When NbP (P-6m2) is calculated with r2SCAN meta-GGA, the electronic density of states near the Fermi level (within about 0.2 eV) is 0.221 states/eV per atom and the Fermi-surface average of vF is 3.486 10⁵ m/s. We ran HSE03 on a sheet of ScCl3 and found that its ionization energy is 9.00 eV. We ran DFT (PBE) on a nanosheet of GeBiSbTe4 (+3% biaxial strain in its plane) (remark: doubtful) and found that its CBM depth below vacuum is 4.64 eV. When Pb2ZrTiO6 (Pmm2) (+2.4% biaxial strain in the (010) plane) is calculated with AM05+U, the average electron effective mass is 0.33 m_0. We ran DFT (PBE) on GaAl2AsSb2 (Pm) (+2.25% shear strain between [010] and [100]) and found that its hole effective mass mh* harmonically averaged over directions is 0.262 m_0, its energy difference ΔE with respect to the unstrained lattice is 1.751 meV atom⁻¹ and its stress in shear is 0.893 GPa. When Fe2Co3PdNi2 (Pmm2) (+1.2% shear strain between [001] and [010]) is calculated with DFT (PBE), the net magnetization is 1.51 Bohr magnetons per atom. When Li8GeO6 (P63cm) is calculated with HSE06@PBE, the calculated energy band gap is 5.42 eV. When In5P4As (I-4m2) (+1.5% biaxial strain in the (001) plane) is calculated with DFT (PBE), the cell volume per atom is 27.4 Å³ per atom. When a nanosheet of WPtTe4 is calculated with DFT (PBE), the average nearest-neighbor distance is 2.740 Å, the geometric thickness (center to center of the outermost atoms) is 3.896 Å, the cell length a is 3.626 Å, the b-axis length is 6.306 Å and the mean distance d_avg of the 6 nearest atoms from the Pt site is 2.796 Å. When In3GaSe2S2 (P3m1) (-1.5% biaxial strain in the (0001) plane) is calculated with PBE+D3(BJ), the cell length a is 3.820 Å, the unit cell dimension c is 16.34 Å, the mass density is 5.117 g/cc, the average nearest-neighbor distance is 2.540 Å, the shortest S–neighbor distance in the first coordination shell is 2.418 Å and the longest center-to-vertex distance in the S coordination polyhedron is 2.521 Å. When PrTiO2S (P4/mmm) is calculated with DFT (PBE) (remark: not the ground state), the formation enthalpy is -2.53 eV atom⁻¹. When PtPdCo2 (C2/m) is calculated with DFT-LDA, the net magnetization is 1.05 Bohr magnetons per atom. We ran DFT (PBEsol) on GeSi2O6 (C222) and found that its formation enthalpy is -2.35 eV atom⁻¹. When YSc2AlN4 (R3m) is calculated with PET-MAD-S 1.6+D3(BJ) (machine-learned potential), the stiffness matrix element C44 is 145.2 GPa. We ran DFT (PBEsol) on Mn3Co2Ni (P4/mmm) (+1.6% biaxial strain in the (001) plane) and found that its cell volume per atom is 11.6 Å³ per atom. When In6GaAlN8 (P3m1) is calculated with PET-OMat-S (machine-learned potential), the incompressibility is 132 GPa.